Simulation summary

SevenNet-l3i5 (machine-learned potential) predicts that tetragonal Ca4PSbO [I4mm, tetragonal] ((001)-plane biaxial strain: -0.8%) has an E_strained − E_unstrained of 1.253 meV/atom and a direction-averaged in-plane stress σip (positive for tension) of -1.051 GPa.